DFT results

A Te atom occupying an O lattice site in c-In2O3 (charge +1, spin 1/2, about C1 symmetry, nucleus: In with 6 O at 2.13 to 2.22 Å, 5.51 Å from the atom with the most spin) was studied in PBEsol on HSE06 geometries (remark: this charge is never the stable one), where its ¹¹⁵In nuclear quadrupole coupling constant equals -105 MHz and its Voronoi spin population of the atom equals 0.005 electrons.